Hf2GeSiO8 in C2/m, monoclinic by r²SCAN -> length of lattice vector a 9.145 Å, length of lattice vector b 5.995 Å, unit-cell parameter c 4.588 Å, density 7.735 g cm⁻³, ⟨dNN⟩ 1.865 Å, lattice angle β of the conventional cell 91.31 °
VSn4S5Se5 in Cm, Cl substituting for S (site 5 of 5), 10% Cl by PBE+D3(BJ) -> length of lattice vector a 22.63 Å, length of lattice vector b 3.707 Å, unit-cell parameter c 8.753 Å, mean dopant–neighbour distance over the 3 closest atoms 2.710 Å, relative change in volume per atom 1.253 %
rhombohedral Sb by r²SCAN -> length of lattice vector a 4.345 Å, unit-cell parameter c 11.61 Å [measured: a = 4.308 Å (A7, 298 K, hexagonal axes)]
Li9Al4 in P-1, triclinic, Ga-on-Al substitution (site 1 of 2), site fraction 1/8 by GGA-PBEsol -> length of lattice vector a 4.426 Å, length of lattice vector b 5.320 Å, unit-cell parameter c 9.512 Å, mean dopant–neighbour distance over the 14 closest atoms 2.904 Å, relative change in volume per atom -0.966 %
YScGaN3 in P3m1, trigonal, Zn-on-Ga substitution, site fraction 1/4 by DFT-LDA -> length of lattice vector a 3.221 Å, unit-cell parameter c 7.592 Å, mean dopant–neighbour distance over the 6 closest atoms 2.229 Å, relative change in volume per atom 0.393 %
Ba3P4 in Cc by r²SCAN -> length of lattice vector a 6.216 Å, length of lattice vector b 18.33 Å, unit-cell parameter c 8.091 Å
Ru3IrO8 in Pmmm, orthorhombic, Cr-on-Ru substitution (site 1 of 3), site fraction 1/6 by GGA-PBE -> length of lattice vector a 3.119 Å, length of lattice vector b 6.390 Å, unit-cell parameter c 6.394 Å, mean dopant–neighbour distance over the 6 closest atoms 1.954 Å, relative change in volume per atom -0.998 %
InGaPAs in R3m, rhombohedral, Zn-on-In substitution, 25% Zn doping by GGA-PBE -> length of lattice vector a 4.094 Å, unit-cell parameter c 20.07 Å, mean dopant–neighbour distance over the 4 closest atoms 2.429 Å, relative change in volume per atom -3.423 %
GeSb2Te4, Cd-on-Sb substitution (site 1 of 2) in a sheet, site fraction 1/8 by GGA-PBEsol -> length of lattice vector a 4.181 Å, vertical distance between the top and bottom atoms 10.91 Å, mean dopant–neighbour distance over the 6 closest atoms 3.001 Å, ΔA_atom/A_atom -0.434 %
CeZrO2S2 in R3m, rhombohedral by PBE+D3(BJ) -> length of lattice vector a 3.777 Å, unit-cell parameter c 26.36 Å, density 5.008 g cm⁻³, ⟨dNN⟩ 2.362 Å, average spacing between adjacent layers 8.786 Å
D019 MgCd3 by GGA-PBE -> length of lattice vector a 6.285 Å, unit-cell parameter c 5.121 Å [measured: a = 6.2, c = 5.1 Å (D0_19)]
RuFe2Pt in P4/mmm, tetragonal, Mn-on-Ru substitution, site fraction 1/8 by GGA-PBEsol -> length of lattice vector a 3.808 Å, unit-cell parameter c 3.503 Å, mean dopant–neighbour distance over the 12 closest atoms 2.624 Å, relative change in volume per atom -0.386 %